DFT results

Al5InGa2Te2Se6 in Pm by PET-MAD-S 1.6+D3(BJ) (machine-learned potential) → formation energy per atom -0.65 eV atom⁻¹
Sr3Bi2 in R-3c by HSE06 → formation energy per atom -0.98 eV atom⁻¹
Hf3Zr5C2N2 in C2 by PBEsol → formation energy per atom -1.03 eV atom⁻¹
Ba2Si3Ge in Imm2 by SOGGA → formation energy per atom -0.46 eV atom⁻¹
Y6Ga6Se2S in C2/m by LDA (remark: doubtful: it includes the strain energy of another functional's geometry) → formation energy per atom -1.32 eV atom⁻¹
BaAu2Sn in P6_3/mmc by r²SCAN+SOC (remark: doubtful: it includes the strain energy of another functional's geometry) → formation energy per atom -0.61 eV atom⁻¹
Fe9S8 in Fm-3m by SevenNet-l3i5 (machine-learned potential) → formation energy per atom -0.39 eV atom⁻¹
Rb6TeSe5 in P31m by vdW-DF2 → formation energy per atom -1.02 eV atom⁻¹
AgAu5Cu in Imm2 by HSE06 → formation energy per atom -0.03 eV atom⁻¹
InGaN2 in Pmc2_1 by PET-OMAD-S (machine-learned potential) → formation energy per atom -0.28 eV atom⁻¹
Nb2VCr21 in C2/m by MACE-MPA-0 (machine-learned potential) → formation energy per atom 0.05 eV atom⁻¹
Sn2HfSiO6 in R3, sheet, 1 layer by r2SCAN (remark: doubtful: it includes the strain energy of another functional's geometry) → formation energy per atom -2.51 eV atom⁻¹
CsKNiCl5 in Imm2 by PBEsol → formation energy per atom -1.32 eV atom⁻¹
InAl2Ga2BP6 in Cm by MACE-MPA-0 (machine-learned potential) → formation energy per atom -0.29 eV atom⁻¹
TaNb2Mo3 in P4/mmm by r²SCAN-L (remark: doubtful: it includes the strain energy of another functional's geometry) → formation energy per atom -0.15 eV atom⁻¹
Rh5SiGe2 in Pmc2_1 by r2SCAN → formation energy per atom -0.56 eV atom⁻¹
BaOsFeO6 in P312 by PBEsol (remark: doubtful) → formation energy per atom -1.67 eV atom⁻¹
Zr4RhGa in I422 by LDA (remark: doubtful: it includes the strain energy of another functional's geometry) → formation energy per atom -0.53 eV atom⁻¹
MoCrAs2P2 in Cm by PBEsol → formation energy per atom -0.40 eV atom⁻¹
BaSr3Ni2H8 in Amm2 by HSE06 → formation energy per atom -0.44 eV atom⁻¹
Mg2ScSn3 in Cmmm by OFR2 (remark: doubtful: it includes the strain energy of another functional's geometry) → formation energy per atom -0.29 eV atom⁻¹
IrNiCu2 in P4mm by LDA (remark: doubtful: it includes the strain energy of another functional's geometry) → formation energy per atom 0.08 eV atom⁻¹
Ta3WAs4 in Cc by PBEsol → formation energy per atom -0.41 eV atom⁻¹
Pb3O4 in P2_1/c by HSE06 (remark: doubtful: it includes the strain energy of another functional's geometry) → formation energy per atom -0.97 eV atom⁻¹; vs lab value: Pb3O4 (P42/mbc): formation enthalpy -175 kcal/mol (298 K)
ZrTiMo2Ge2 in Pmn2_1 by PBEsol → formation energy per atom -0.58 eV atom⁻¹
Hf3UN4 in Pm-3m by PBEsol → formation energy per atom -1.75 eV atom⁻¹
GaSc2Al2N5 in C2/m by LDA (remark: doubtful: it includes the strain energy of another functional's geometry) → formation energy per atom -1.79 eV atom⁻¹
AgCu6 in Immm by PBEsol → formation energy per atom 0.05 eV atom⁻¹
MoIrAl in Imma by r²SCAN+SOC → formation energy per atom -0.37 eV atom⁻¹
Rb4TeSSe4 in Cm by MS2 (remark: doubtful: it includes the strain energy of another functional's geometry) → formation energy per atom -0.90 eV atom⁻¹
Ag3Sn in P6_3/mmc by MACE-MPA-0 (machine-learned potential) → formation energy per atom -0.02 eV atom⁻¹; vs lab value: Ag3Sn (ε, Pmmn): formation enthalpy -16.7 kJ/mol (298 K, nominal composition Ag0.744Sn0.256, tin solution calorimetry)
VWCo2Ge2 in Pmn21 by SOGGA (remark: doubtful: it includes the strain energy of another functional's geometry) → formation energy per atom -0.28 eV atom⁻¹